Calculated properties

Formula, Case, Method, Remark, "Core-level N 1s binding energy (from the vacuum level of the adsorbate-free surface, calibrated to one measured line) [eV]"
OH-terminated m-HfO2(001) (7.6 bridging OH nm⁻²), "N atom (in C7H12HfNO; bonded to 2 C and Hf, and to Hf of the surface) of the adsorbed product of the step O-Hf(C5H5)(NMe2)2* + H2O → O-Hf(C5H5)(NMe2)(OH)* + HNMe2 (earlier: HfCp(NMe2)3 binds at O-H and loses NMe2 as HNMe2), coverage 0.95 per nm²", PBEsol ΔSCF on r2SCAN+rVV10 geometries, "its lab check passed, but had no case like this; the product may have lower forms", 403.00